Calculated properties

Calculations on cleavage along a (111) plane decorated with He interstitials in Al (Fm-3m) (He areal density 3.63 nm⁻², i.e. 1 per 4 in-plane primitive cells, uncharged cell, interlayer spacing 2.30 Å at the cut) with PBEsol on rescaled r2SCAN geometries (remark: not checked against measurements; the guests by themselves already part the crystal) yield a change in the rigid work of separation per He atom (from the pure crystal's) of -2.20 eV, a peak traction (in rigid separation, estimated at r2SCAN's peak opening) of 4.17 GPa and a relative change in the peak traction (from the pure crystal's, estimated at r2SCAN's peak opening) of -65.6 %.